DFT results

Q: What does r2SCAN with HSE06 band edges give for Tm on the Ba site (TmBa) in BaAl4O7 (space group Pmn21) (at the allowed chemical potentials that minimize its formation energy) (remark: further charges may be stable)?
A: The defect formation energy at mid-gap is 0.94 eV.